Calculated properties

Within r2SCAN ΔSCF, a W atom (bonded to 2 O at 2.05 to 2.07 Å and 6 W at 2.69 to 3.23 Å; bonded to the added O; in the electrode's outer plane that the polarization points towards) at interstitial O (1.9 Å into the orthorhombic Hf0.5Zr0.5O2 from the electrode's outer plane that the polarization points towards) in a stack of W(001)/orthorhombic Hf0.5Zr0.5O2/W(001) stack with 6.0 extra O atoms per nm² (remark: atoms' shifts narrowly missed their lab check; one small model of the interface; the stack has a lower, rebuilt form; includes a wider rearrangement of the stack) is found to have a W 4f chemical shift relative to the same atom in the absence of the defect of 0.41 eV.
The V(Zr)–W(Hf) center in ordered Hf0.5Zr0.5O2 [Pc, No. 7] (polar orthorhombic phase, Hf and Zr in alternate (001) planes, charge 0, atom: W with 7 O at 1.77 to 2.21 Å, part of the defect) was studied in HSE06 ΔSCF on r2SCAN geometries (remark: such values missed their lab check, which had only other elements), where its W 4f binding energy minus that of tungsten substituting for hafnium in charge state +2 equals -0.48 eV.
Within r2SCAN ΔSCF, interstitial W in 4H-SiC [P63mc] (4H polytype, charge +4, atom: W with 6 C at 1.87 to 2.67 Å and 5 Si at 2.26 to 2.49 Å, part of the defect) (remark: such values missed their lab check, which had only other elements) is found to have a W 4f core-level binding energy shift relative to interstitial W in charge state 0 of 4.17 eV, an initial-state contribution to the W 4f core-level shift relative to interstitial W in charge state 0 of 4.26 eV and a final-state contribution to the W 4f core-level shift relative to interstitial W in charge state 0 of -0.09 eV.
A W atom (bonded to 5 S at 2.37 to 2.40 Å; 2.3 Å from the defect's centre; 3.0 Å into the monolayer WS2 from the other interface) at an S vacancy (charge 0; 1.5 Å into the monolayer WS2 from the interface) in a stack of a-HfO2-coated WS2 monolayer was studied in HSE06 ΔSCF on HSE06+D3(BJ) geometries (remark: atoms' shifts narrowly missed their lab check; one small model of the interface), where its W 4f core-level binding-energy shift relative to the mean line inside the defect-free monolayer WS2 equals -0.10 eV.